crystal; symmetry; system; method; result
barium cobalt oxide (BaCoO2); #152; (10-10) slab, 6.6 Å slab; r2SCAN meta-GGA; electron affinity (EA) 2.19 eV
Ba2AuN; R-3m; -; DFT (PBEsol); effective mass of electrons 0.20 m_0
Ca2AgIn; Fm-3m; neutral In-on-Ag antisite, 32-atom cell; r2SCAN meta-GGA; density of electronic states g(E) within roughly 0.4 eV on either side of the Fermi level 0.561 states/eV per atom
Ga4NAs3; #38; silicon replacing gallium (SiGa) (next to 2 N), 1/16 substitution; PET-MAD-S 1.6 (machine-learned potential); substitutional energy -0.18 eV